Computed values

| Compound | Case | Method | Remark | Reaction energy from total electronic energies [eV] | Reaction Gibbs energy at 200 °C with all gaseous species at partial pressures of 1 bar [eV] | Reaction Gibbs energy at 300 °C with all gaseous species at partial pressures of 1 bar [eV] | Reaction Gibbs energy at 400 °C with all gaseous species at partial pressures of 1 bar [eV] |
|---|---|---|---|---|---|---|---|
| TiSi2(s) formation via TiCl4(g) + 4 Si2H6(g) → TiSi2(s) + 2 SiCl2(g) + 4 H2(g) + 4 SiH4(g) | - | r2SCAN+rVV10//rev-vdW-DF2 | this method missed its lab check, putting depositions too far uphill | 2.69 | -0.22 | -0.76 | -1.30 |
| reaction Mo((CH3)3CN)2Cl2(g) + chd(g) → Mo(s) + C6H6(g) + 2 CH3C(CH2)CH3(g) + H2(g) + N2(g) + 2 HCl(g) | chd: 1,3-cyclohexadiene | rev-vdW-DF2 | this method missed its lab check, putting depositions too far uphill | 2.75 | -1.25 | -1.96 | -2.67 |
| reaction CoCp(CO)2(g) + Si2H6(g) → CoSi2(s) + CpH(g) + 2 CO(g) + 5/2 H2(g) | - | rev-vdW-DF2 | this method missed its lab check, putting depositions too far uphill | -0.15 | -2.28 | -2.68 | -3.09 |
| reaction Rh(hfac)(CO)2(g) + 17/2 H2(g) → Rh(s) + 4 CO(g) + 3 CH4(g) + 6 HF(g) | hfac: hexafluoroacetylacetonate | r2SCAN+rVV10//rev-vdW-DF2 | this method missed its lab check, putting depositions too far uphill | -3.13 | -5.60 | -6.29 | -6.96 |
| conversion of one WF6(g) with 6 Al(CH3)3(g) to W(s), releasing 6 Al(CH3)2F(g) and 3 C2H6(g) | - | r2SCAN+rVV10//rev-vdW-DF2 | this method missed its lab check, putting depositions too far uphill | -7.70 | -8.48 | -8.69 | -8.89 |
| the reaction Ti(C6H6)2(g) + (CH3)2NNH2(g) → TiN(s) + 2 C6H6(g) + HN(CH3)2(g) + 1/2 H2(g) | - | r2SCAN+rVV10//rev-vdW-DF2 | this method missed its lab check, putting depositions too far uphill | -4.49 | -5.54 | -5.73 | -5.92 |
| reaction CoCp(CO)2(g) + 1/2 CH3OH(g) → Co(s) + CpH(g) + 1/2 HCHO(g) + 2 CO(g) | - | r2SCAN+rVV10//rev-vdW-DF2 | this method missed its lab check, putting depositions too far uphill | 2.35 | 0.76 | 0.47 | 0.19 |
| reaction Cu(hfac)2(g) + 14 (CH3)2NNH2(g) → Cu(s) + 14 CH3NCH2(g) + 6 HCN(g) + 4 CO(g) + 13 H2(g) + 4 N2(g) + 12 HF(g) | hfac: hexafluoroacetylacetonate | RPBE//rev-vdW-DF2 | this method missed its lab check, putting depositions too far uphill | 4.56 | -27.98 | -33.64 | -39.35 |
| the reaction Sc(MeCp)3(g) + 3 SiH2I2(g) → ScSi(s) + 3 cyclo[C(CH2)CHCHCHCH](g) + 2 SiHI3(g) + 7/2 H2(g) | - | rev-vdW-DF2 | this method missed its lab check, putting depositions too far uphill | 5.36 | 2.02 | 1.44 | 0.85 |
| reaction Ni(Me-amd)2(g) + 4 Zn(C2H5)2(g) → Ni(s) + 4 Zn(g) + 10 C2H4(g) + 4 HCN(g) + 7 H2(g) | Me-amd: N,N'-dimethylacetamidinate | optB88-vdW//rev-vdW-DF2 | this method missed its lab check, putting depositions too far uphill | 14.72 | -0.12 | -2.75 | -5.38 |
| net deposition reaction of MoSi2(s) from Mo(N(CH3)2)4(g) and 4 Si2Cl6(g), releasing 6 SiCl4(g), 4 CH3NCH2(g) and 2 H2(g) | - | rev-vdW-DF2 | this method missed its lab check, putting depositions too far uphill | 1.46 | -3.74 | -4.65 | -5.56 |
| reaction Ir(MeCp)(cod)(g) + 51/10 N2H4(g) → Ir(s) + 51/5 HCN(g) + 7 H2(g) + 19/5 CH4(g) | cod: 1,5-cyclooctadiene | RPBE//rev-vdW-DF2 | this method missed its lab check, putting depositions too far uphill | 5.53 | -7.67 | -9.88 | -12.11 |
| reaction 5 Ni(CH2CHCH2)Cp(g) + 8 AlI3(g) + 5/2 H2(g) → Ni5Al3(s) + 5 AlCp(g) + 5 C2H2(g) + 12 I2(g) + 5 CH4(g) | - | rev-vdW-DF2 | this method missed its lab check, putting depositions too far uphill | 24.47 | 16.92 | 15.42 | 13.95 |
| reaction Pt(acac)2(g) + 19/2 O2(g) → Pt(s) + 6 CO2(g) + 4 CO(g) + 7 H2O(g) | acac: acetylacetonate | RPBE//rev-vdW-DF2 | this method missed its lab check, putting depositions too far uphill | -35.63 | -40.34 | -41.29 | -42.23 |
| reaction Ru(cymene)(chd)(g) + 2/3 O3(g) → Ru(s) + cyclo[C(C(CH2)(CH3))CHCHC(CH3)CHCH](g) + C6H6(g) + 2 H2O(g) | chd: 1,3-cyclohexadiene, cymene: p-cymene | optB88-vdW//rev-vdW-DF2 | this method missed its lab check, putting depositions too far uphill | -5.38 | -7.34 | -7.73 | -8.12 |
| the reaction Pt(CH3)2(cod)(g) → Pt(s) + 11/2 C(s) + 9/2 CH4(g) | cod: 1,5-cyclooctadiene | optB88-vdW//rev-vdW-DF2 | this method missed its lab check, putting depositions too far uphill | -4.57 | -7.03 | -7.49 | -7.93 |
| reaction Ni(iPr-amd)2(g) + 4 SiH3Cl(g) → NiSi2(s) + 2 CH3CH(CH3)NCHCH3(g) + 2 SiCl2(g) + 2 CH3CN(g) + C2H2(g) + 8 H2(g) | iPr-amd: N,N'-diisopropylacetamidinate | optB88-vdW//rev-vdW-DF2 | this method missed its lab check, putting depositions too far uphill | 6.83 | -1.08 | -2.49 | -3.90 |
| reaction MoO2Cl2(g) + 3/2 H2(g) + NH3(g) → MoN(s) + 2 HCl(g) + 2 H2O(g) | - | r2SCAN+rVV10//rev-vdW-DF2 | this method missed its lab check, putting depositions too far uphill | 0.14 | -0.07 | -0.12 | -0.18 |
| the reaction Cu(hfac)(cod)(g) + 3/2 [Al(CH3)2Cl]2(g) + 10 H2(g) → CuAl(s) + 2 Al(CH3)3(g) + cod(g) + CH3CCH(g) + C2H4(g) + 3 HCl(g) + 2 H2O(g) + 6 HF(g) | cod: 1,5-cyclooctadiene, hfac: hexafluoroacetylacetonate | RPBE//rev-vdW-DF2 | this method missed its lab check, putting depositions too far uphill | 0.24 | -2.63 | -3.42 | -4.19 |
| reaction Ni(iPr-dad)2(g) + Al(CH3CH(CH2)CH3)3(g) → NiAl(s) + 2 iPr-dad(g) + 3 CH3C(CH2)CH3(g) + 3/2 H2(g) | iPr-dad: 1,4-diisopropyl-1,4-diazabutadiene | r2SCAN+rVV10//rev-vdW-DF2 | this method missed its lab check, putting depositions too far uphill | 1.92 | -2.10 | -2.83 | -3.56 |
| reaction 1.085 W(s) + O3(g) → 0.06383 W17O47(s) | - | optB88-vdW//rev-vdW-DF2 | not checked against measurements | -11.06 | -10.06 | -9.86 | -9.67 |
| reaction Zr(CH3O)(MeCp)2(CH3)(g) + 3 Al(CH3)3(g) → ZrAl3(s) + 11/3 cyclo[C(CH2)CHCHCHCH](g) + CO(g) + 25/2 H2(g) | - | RPBE//rev-vdW-DF2 | this method missed its lab check, putting depositions too far uphill | 11.86 | 2.84 | 1.42 | -0.01 |
| the reaction 5 Mo(CO)6(g) + 3/2 Si2H6(g) → Mo5Si3(s) + 30 CO(g) + 9/2 H2(g) | - | optB88-vdW//rev-vdW-DF2 | this method missed its lab check, putting depositions too far uphill | 22.12 | 1.86 | -1.98 | -5.77 |
| the reaction Ru(tmm)(CO)3(g) + Al(CH3)3(g) → RuAl(s) + 2 CH3CCH(g) + 3 CO(g) + 3/2 H2(g) + CH4(g) | tmm: trimethylenemethane | optB88-vdW//rev-vdW-DF2 | this method missed its lab check, putting depositions too far uphill | 4.37 | 0.35 | -0.38 | -1.10 |